thallium indium sulfide-III was studied in r2SCAN+rVV10, where its G equals 27 GPa and its Young's modulus of elasticity equals 70 GPa.
cubic Tb₆In₂C (Fm-3m) was studied in r2SCAN, where its E_f equals -0.54 eV/atom.
TbCuOS (P4/nmm) was studied in Boltzmann equation in r2SCAN, where its average phonon linewidth-to-frequency ratio at 300 K from the Boltzmann transport equation with r2SCAN equals 10.60 %.
hexagonal Sc₂CuSi₃ (P6/mmm) was studied in r2SCAN, where its average volume per atom equals 16.5 A^3/atom.
Within r2SCAN, triclinic Li₃MoO₄ (P-1) is found to have an average volume per atom of 9.0 A^3/atom.
Within r2SCAN, a (210)-oriented surface of cubic ordered Ga₀.₂₅Al₀.₇₅P (P-43m) is found to have a surface formation energy of 1.42 J m⁻².
tetragonal LaCdAsO (P4/nmm) (carriers: holes) was studied in PBEsol, with HSE06's band energies, where its μh (best axis, full matrix elements) equals 98 cm²/(V s), its hole mobility perpendicular to the c axis in a tetragonal, trigonal or hexagonal crystal equals 98 cm²/(V s), its hole mobility parallel to the c axis of a uniaxial crystal equals 29 cm²/(V s), its hole mobility weighted by the density-of-states effective mass to the power 3/2 equals 28 cm²/(V s), its hole momentum relaxation time equals 21 fs and its abs(S) at nh = 10¹⁸ cm⁻³ (same model) equals 380 μV/K.
Within r2SCAN, cubic Sc₆Al₂O (Fm-3m) is found to have an E_f of -0.96 eV/atom.
Within AMSET (on r2SCAN's bands), trigonal Mg₂ZnO₃ (P-3m1) is found to have an electron mobility (μe) in the PD of 153.8 cm²/(V s) and a μp in the photodiode of 7.1 cm²/(V s).
Within DD-r2SCANH with spin-orbit coupling, Ca2HgCdSe4 (I-42m) is found to have a computed band-gap energy of 2.47 eV.
Within r2SCAN, monoclinic La₄AgTe₃ (P2/c) is found to have a net magnetization of 0.00 Bohr magnetons per atom.
monoclinic Cu₂HfTe₃ (C2/m) was studied in r2SCAN, where its density ρ equals 7.60 g/cc, its ΔE vs. competing phases equals -24 meV atom⁻¹ and its E_coh per atom equals 4.05 eV/atom.